Sr₃Hf₂O₇ (010) surface (space group Ccce, #68) | r2SCAN+rVV10 | ionization energy: 4.4 eV
Ag₂SiTe₂Se (100) surface (space group Cmc2₁, #36) | r2SCAN+rVV10 | ionization energy: 5.2 eV
Ni₃O(OH)₄ (101) surface (space group Pnma, #62) | r2SCAN meta-GGA | ionization energy: 3.1 eV
P₂H (001) surface (space group C2/m, #12) | r2SCAN+rVV10 | ionization energy: 5.0 eV
Ba₃InSe₄Cl (112) surface (space group I4/mcm, #140) | r2SCAN meta-GGA | ionization energy: 5.5 eV
Sr₂In₂SeS₄ (0001) surface (space group P3̄m1, #164) | r2SCAN+rVV10 | ionization energy: 5.6 eV
HoAlO₃ perovskite (121) surface | r2SCAN meta-GGA (remark: 4f levels left out) | ionization energy: 6.7 eV
Cu₂ZnSnSe₂S₂ (010) surface (space group Pmn2₁, #31) | r2SCAN meta-GGA | ionization energy: 5.0 eV
delafossite CuGaO2 (space group R-3m), (01-12) surface | r2SCAN meta-GGA | ionization energy: 4.9 eV
β-GeSe2 (space group P21/c), (001) surface | r2SCAN+D4 | ionization energy: 6.0 eV
MgFeTi4O10 (space group Amm2), (100) surface | r2SCAN meta-GGA | ionization energy: 3.9 eV
NiMnO₂(OH) (space group Cmc2₁, #36), (130) slab | r2SCAN meta-GGA | ionization energy: 5.7 eV
CsCo₃O₆ (001) surface (space group C2/m, #12) | r2SCAN meta-GGA | ionization energy: 2.6 eV
CuZnGaSe₃ (010) surface (space group Cm, #8) | r2SCAN meta-GGA | ionization energy: 5.3 eV
inverse spinel NiGa₂O₄ (001) surface (space group Imma, #74) | r2SCAN+U | ionization energy: 8.1 eV
BaZn₂O₃ (010) surface (space group Cmc2₁, #36) | r2SCAN meta-GGA | ionization energy: 4.7 eV
BaLaCuSe3 (space group Pnma), (101) surface | r2SCAN+rVV10 | ionization energy: 4.8 eV
CaZn₂As₂ (101̄1) surface (space group P3̄m1, #164) | r2SCAN meta-GGA | ionization energy: 4.0 eV
CaSc2O4 (space group Pnma), (001) surface | r2SCAN meta-GGA | ionization energy: 6.0 eV
Mg₂Cd₂TeSe₃ (101) surface (space group C2, #5) | r2SCAN+rVV10 | ionization energy: 6.1 eV
Tl₂CeSe₃ (001) surface (space group P2₁/m, #11) | r2SCAN+rVV10 | ionization energy: 5.0 eV
La₃BiO₆ (100) surface (space group P2₁/c, #14) | r2SCAN meta-GGA | ionization energy: 5.1 eV
h-YInO₃ (112̄0) surface | r2SCAN meta-GGA | ionization energy: 6.0 eV
LiPN₂ (110) surface (space group I4̄2d, #122) | r2SCAN+rVV10 | ionization energy: 6.3 eV